Computed values

Formula, Space group, System, Theory, Density of states N(E) averaged over approximately E_F ± 0.4 eV [states/eV per atom]
TaWMoP3, P3m1, "neutral Ta monovacancy (V_Ta), 24-atom cell", GGA-PBEsol, 0.350
Hf2Ti4C3N3, P1, -, r²SCAN, 0.290